{"formula": "gas-phase ligand transfer SiH2Cl2 + SiH4 → SiH3Cl + SiH3Cl", "xc": "transition-state theory with Eckart tunneling on r2SCAN-D4//ωB97X-D3(BJ)", "remark": "not checked against measurements", "log10 of the rate constant in cm³ molecule⁻¹ s⁻¹ (100 °C, high-pressure limit)": -36.3, "log10 of the rate constant in cm³ molecule⁻¹ s⁻¹ (200 °C, high-pressure limit)": -31.3, "log10 of the rate constant in cm³ molecule⁻¹ s⁻¹ (300 °C, high-pressure limit)": -28.0, "log10 of the rate constant in cm³ molecule⁻¹ s⁻¹ (400 °C, high-pressure limit)": -25.6}
{"formula": "vapor-phase conversion of WH(O)F3 and BH3 into WH2(O)F2 and BH2F by exchange of ligands", "xc": "transition-state theory with Eckart tunneling on ωB97M-V//ωB97X-D3(BJ)", "remark": "not checked against measurements; in ωB97M-V at 300 °C it's limited by collisions, so only an upper bound; overstated, as the saddle lies below the reactants", "log10 of the rate constant in cm³ molecule⁻¹ s⁻¹ (100 °C, high-pressure limit)": -9.2, "log10 of the rate constant in cm³ molecule⁻¹ s⁻¹ (200 °C, high-pressure limit)": -9.2, "log10 of the rate constant in cm³ molecule⁻¹ s⁻¹ (300 °C, high-pressure limit)": -9.2, "log10 of the rate constant in cm³ molecule⁻¹ s⁻¹ (400 °C, high-pressure limit)": -9.3}
{"formula": "gas-phase conversion of PtHCl(CO)2 to PtH2(CO)2 via protonolysis by H2 with release of HCl", "xc": "transition-state theory with Eckart tunneling on r2SCAN-D4//ωB97X-D3(BJ)", "remark": "the same calculation in ωB97M-V missed its lab check on rates", "log10 of the rate constant in cm³ molecule⁻¹ s⁻¹ (100 °C, high-pressure limit)": -28.2, "log10 of the rate constant in cm³ molecule⁻¹ s⁻¹ (200 °C, high-pressure limit)": -24.8, "log10 of the rate constant in cm³ molecule⁻¹ s⁻¹ (300 °C, high-pressure limit)": -22.5, "log10 of the rate constant in cm³ molecule⁻¹ s⁻¹ (400 °C, high-pressure limit)": -21.0}
{"formula": "gas-phase reaction MoH2Cp2 + SiF(OSiH3)3 → MoH2CpF + Si(OSiH3)3(cyclo[CHCHCHCHCH])", "case": "second reactant: a molecular model of a fluoride; surface modeled: silica", "xc": "transition-state theory with Eckart tunneling on r2SCAN-D4//ωB97X-D3(BJ)", "remark": "not checked against measurements", "log10 of the rate constant in cm³ molecule⁻¹ s⁻¹ (100 °C, high-pressure limit)": -43.6, "log10 of the rate constant in cm³ molecule⁻¹ s⁻¹ (200 °C, high-pressure limit)": -38.0, "log10 of the rate constant in cm³ molecule⁻¹ s⁻¹ (300 °C, high-pressure limit)": -34.3, "log10 of the rate constant in cm³ molecule⁻¹ s⁻¹ (400 °C, high-pressure limit)": -31.7}
{"formula": "bimolecular gas-phase abstraction step O + Ga(CH3)3 → Ga(CH2)(CH3)2 + OH", "xc": "transition-state theory with Eckart tunneling on PW6B95-D3(BJ)//ωB97X-D3(BJ)", "remark": "in ωB97M-V at 300 °C it's limited by collisions, so only an upper bound; overstated, as the saddle lies below the reactants; the pair may be trapped as a complex", "log10 of the rate constant in cm³ molecule⁻¹ s⁻¹ (100 °C, high-pressure limit)": -9.2, "log10 of the rate constant in cm³ molecule⁻¹ s⁻¹ (200 °C, high-pressure limit)": -9.2, "log10 of the rate constant in cm³ molecule⁻¹ s⁻¹ (300 °C, high-pressure limit)": -9.1, "log10 of the rate constant in cm³ molecule⁻¹ s⁻¹ (400 °C, high-pressure limit)": -9.1}
{"formula": "gas-phase ligand exchange Pt(acac)2 + Al(CH3)2Cl → Pt(acac)Cl + Al(acac)(CH3)2", "case": "acac: acetylacetonate", "xc": "transition-state theory with Eckart tunneling on r2SCAN-D4//ωB97X-D3(BJ)", "remark": "not checked against measurements; overstated, as the saddle lies below the reactants; the pair may be trapped as a complex", "log10 of the rate constant in cm³ molecule⁻¹ s⁻¹ (100 °C, high-pressure limit)": -14.7, "log10 of the rate constant in cm³ molecule⁻¹ s⁻¹ (200 °C, high-pressure limit)": -14.9, "log10 of the rate constant in cm³ molecule⁻¹ s⁻¹ (300 °C, high-pressure limit)": -14.9, "log10 of the rate constant in cm³ molecule⁻¹ s⁻¹ (400 °C, high-pressure limit)": -15.0}
{"formula": "gas-phase abstraction Pt(CH3)2(cod) + Br → Pt(CH2)(CH3)(cod) + HBr", "case": "cod: 1,5-cyclooctadiene", "xc": "transition-state theory with Eckart tunneling on ωB97M-V//ωB97X-D3(BJ)", "remark": "not checked against measurements", "log10 of the rate constant in cm³ molecule⁻¹ s⁻¹ (100 °C, high-pressure limit)": -14.8, "log10 of the rate constant in cm³ molecule⁻¹ s⁻¹ (200 °C, high-pressure limit)": -14.0, "log10 of the rate constant in cm³ molecule⁻¹ s⁻¹ (300 °C, high-pressure limit)": -13.6, "log10 of the rate constant in cm³ molecule⁻¹ s⁻¹ (400 °C, high-pressure limit)": -13.3}
{"formula": "vapor-phase conversion of Al(CH3)2Cl and SiCl(CH3)3 into Al(CH3)Cl2 and Si(CH3)4 by exchange of ligands", "xc": "transition-state theory with Eckart tunneling on PBE0-D3(BJ)//ωB97X-D3(BJ)", "remark": "not checked against measurements", "log10 of the rate constant in cm³ molecule⁻¹ s⁻¹ (100 °C, high-pressure limit)": -27.2, "log10 of the rate constant in cm³ molecule⁻¹ s⁻¹ (200 °C, high-pressure limit)": -24.7, "log10 of the rate constant in cm³ molecule⁻¹ s⁻¹ (300 °C, high-pressure limit)": -23.1, "log10 of the rate constant in cm³ molecule⁻¹ s⁻¹ (400 °C, high-pressure limit)": -21.9}
{"formula": "vapor-phase oxidative addition (OA) step IrH(CO)3 + SiH2Cl2 → IrH(SiH2Cl)Cl(CO)3", "xc": "transition-state theory with Eckart tunneling on ωB97M-V//ωB97X-D3(BJ)", "remark": "this method missed its lab check on rates; may be far slower at low pressure", "log10 of the rate constant in cm³ molecule⁻¹ s⁻¹ (100 °C, high-pressure limit)": -23.1, "log10 of the rate constant in cm³ molecule⁻¹ s⁻¹ (200 °C, high-pressure limit)": -21.5, "log10 of the rate constant in cm³ molecule⁻¹ s⁻¹ (300 °C, high-pressure limit)": -20.5, "log10 of the rate constant in cm³ molecule⁻¹ s⁻¹ (400 °C, high-pressure limit)": -19.7}
{"formula": "the gas-phase abstraction Ni(acac)2 + NH2 → Ni(CH3C(O)CHC(CH2)O)(acac) + NH3", "case": "acac: acetylacetonate", "xc": "transition-state theory with Eckart tunneling on PW6B95-D3(BJ)//ωB97X-D3(BJ)", "remark": "not checked against measurements; a ground state's spin is unsure", "log10 of the rate constant in cm³ molecule⁻¹ s⁻¹ (100 °C, high-pressure limit)": -16.2, "log10 of the rate constant in cm³ molecule⁻¹ s⁻¹ (200 °C, high-pressure limit)": -15.8, "log10 of the rate constant in cm³ molecule⁻¹ s⁻¹ (300 °C, high-pressure limit)": -15.5, "log10 of the rate constant in cm³ molecule⁻¹ s⁻¹ (400 °C, high-pressure limit)": -15.2}
{"formula": "gas-phase reaction HfCp2Cl2 + Si(OSiH3)3 → HfCp2Cl + SiCl(OSiH3)3", "case": "second reactant: a molecular model of an E′ centre, which is a threefold Si with an unpaired electron; surface modeled: silica", "xc": "transition-state theory with Eckart tunneling on r2SCAN-D4//ωB97X-D3(BJ)", "remark": "not checked against measurements; strong spin-orbit coupling is left out", "log10 of the rate constant in cm³ molecule⁻¹ s⁻¹ (100 °C, high-pressure limit)": -17.6, "log10 of the rate constant in cm³ molecule⁻¹ s⁻¹ (200 °C, high-pressure limit)": -17.5, "log10 of the rate constant in cm³ molecule⁻¹ s⁻¹ (300 °C, high-pressure limit)": -17.4, "log10 of the rate constant in cm³ molecule⁻¹ s⁻¹ (400 °C, high-pressure limit)": -17.3}